First-principles data

## Sc3ZnAl3Ge2 [No. 157], Si_Ge center, 1/6 substitution
LDA results
N(E) within ~0.4 eV of EF: 0.484 states/eV per atom

## huntite-type LaFe3B4O12
r²SCAN results
remark: not the ground state
maximum local spin moment: 4.097 μB